| formula | symmetry | system | functional | remark | result |
|---|---|---|---|---|---|
| Ru(0001), with a quarter layer of O in hcp hollows (2×2) | - | B atom (bonded to 4 H and B) of intact adsorbed B2H6, coverage 0.99 per nm² | r2SCAN ΔSCF on r2SCAN+rVV10 geometries | not checked against measurements; at best metastable, as a reacted form is lower | chemical shift of the boron 1s binding energy relative to B with 4 H and one B as neighbours in B2H6 vapour after adding the work function of the surface without adsorbate -2.36 eV; B 1s XPS shift, initial-state part (ref. B bonded to 4 H and 1 B in B2H6 gas, Φ of adsorbate-free surface added) 0.61 eV; final-state relaxation component of the B 1s chemical shift referenced to B bonded to 4 H and B in the free B2H6 molecule after adding the work function of the surface without the adsorbate -2.97 eV |
| 4H-SiC | P63mc | B on C's site next to F on C's site, 4H polytype, charge +2, on the C site with 4 Si at 1.89 Å and the C site with 4 Si at 1.88 to 1.90 Å, atom: B with 4 Si at 1.84 to 1.97 Å, part of the defect | r2SCAN ΔSCF | such values missed their lab check, which had only other elements | B 1s XPS chemical shift vs. B on the Si site (q = -1) -2.32 eV; initial-state B 1s binding-energy shift with respect to the B_Si defect with charge -1 -2.06 eV; final-state component of the B 1s CLS (vs. B_Si with q = -1) -0.26 eV |